Computed values

Compound & Space group & Theory & Remark & Enthalpy of mixing ΔH$_{mix}$ from the P4/mbm end members V$_2$NbGa$_2$ and V$_2$TiGa$_2$ [meV atom⁻¹] \\
\hline
Ga$_4$NbTiV$_4$ & #83 & optB86b-vdW & doubtful: it includes the strain energy of another functional's geometry & -2.358 \\